Formula, System, Theory, Remark, Ionization energy [eV]
Zr4S5Se3, "free-standing 2D crystal, +3.2% biaxial strain in its plane", DFT (PBEsol), -, 6.16
PbCl2 (lead dichloride), "free-standing 2D crystal, +1% uniaxial strain along a shortest lattice vector", DFT (PBE), -, 7.45
Pb2SSe, free-standing 2D crystal, DFT (PBEsol), doubtful, 4.41
LuNaAsCl, free-standing 2D crystal, r2SCAN+D4, doubtful, 5.24
W2SeS3, sheet, DFT-LDA, doubtful, 5.57
HfZrS4, "free-standing 2D crystal, +0.75% biaxial strain in its plane", DFT (PBE), -, 6.41
WSeS (tungsten sulfoselenide), "free-standing 2D crystal, +1.5% uniaxial strain along a shortest lattice vector", HSE06@PBE, doubtful, 5.43
WMoS4, "free-standing 2D crystal, +1.5% biaxial strain in its plane", HSEsol, -, 6.29
CrMoO6, sheet, r2SCAN meta-GGA, doubtful, 9.10
Hf2SnS3Se3, free-standing 2D crystal, DFT (PBE), doubtful, 6.10
GeSb2SeTe3, "sheet, -2.4% biaxial strain in its plane", PW91, doubtful, 4.71
BiSbS3, "free-standing 2D crystal, +1.5% uniaxial strain in its plane, at right angles to a shortest lattice vector, other dimensions held", DFT-LDA, doubtful, 6.03
Sn3V2O8, "free-standing 2D crystal, +3.6% biaxial strain in its plane", DFT (PBEsol), -, 5.70
CuTe2Cl, free-standing 2D crystal, WC, -, 5.00
Bi4S3Te3, "free-standing 2D crystal, +3% uniaxial strain in its plane, at right angles to a shortest lattice vector, other dimensions held", DFT-LDA, doubtful, 5.59
Bi2SeTe2, free-standing 2D crystal, HSEsol, doubtful, 6.31
Mo2S3Te, "free-standing 2D crystal, +1.5% biaxial strain in its plane", r2SCAN meta-GGA, -, 5.54
MgI2, sheet, PBE+D2, -, 6.35
In4Te2SeS, "free-standing 2D crystal, +1.5% uniaxial strain along a shortest lattice vector, other dimensions held", r2SCAN+rVV10, doubtful, 5.64
Al2NCl, "free-standing 2D crystal, +3% biaxial strain in its plane", HSE06+D3(BJ), -, 5.93
PbCdBr4, "free-standing 2D crystal, -0.5% biaxial strain in its plane", HSE06 hybrid DFT, -, 7.30
P2Se3 (diphosphorus triselenide), "free-standing 2D crystal, -1% uniaxial strain in its plane, at right angles to a shortest lattice vector", DFT (PBEsol), -, 5.42
In3GaSe3S, "free-standing 2D crystal, -1.2% biaxial strain in its plane", DFT (PBEsol), doubtful, 5.98
SnS (tin(II) sulfide), free-standing 2D crystal, r2SCAN meta-GGA, -, 4.83